Simulation summary

Compound & Space group & System & Method & Highest power factor over relaxation time (300 K) [×10¹⁰ W/(m K² s)] & Highest power factor over relaxation time (600 K) [×10¹⁰ W/(m K² s)] & Highest power factor over relaxation time (900 K) [×10¹⁰ W/(m K² s)] \\
\hline
MgCN2 & P63/mmc & electrons & r2SCAN + SOC & 15 & 46 & 82 \\